formula; case; theory; remark; electric quadrupole coupling constant C_Q of the O-17 nucleus [MHz]
amorphous InGaO_x (In/Ga = 1/1); "O atom (bonded to 1 In and 2 Ga; to 2 In and 2 Ga without the defect; 3.39 Å from the defect) at interstitial H (charge +1; as a hydroxyl; nearest metals In at 2.7 Å, In at 2.7 Å, In at 2.7 Å, Ga at 3.0 Å and In at 3.3 Å)"; HSE06 on r²SCAN geometries; "such values missed their lab check; a learned potential made the glass"; 5.25